Simulation summary

Within MACE-MPA-0+D3(BJ) (machine-learned potential), a neutral Na monovacancy (site 1 of 2) in rhombohedral Na2SrPbCl6 [R3] (40-atom cell, from the pure elements) is found to have a formation energy of 3.41 eV.